Calculated properties

formula, space group, system, functional, remark, result
LaAuO(101) slab, P4/nmm, 7.0-Å-thick slab, DFT-HSE06, -, ionization energy 3.94 eV
ScHfPd₆, P4/mmm, "Co substitutional on Pd (CoPd) (next to 8 Pd and 4 Sc), 1 out of 24", r2SCAN+rVV10, doubtful, substitution energy 1.33 eV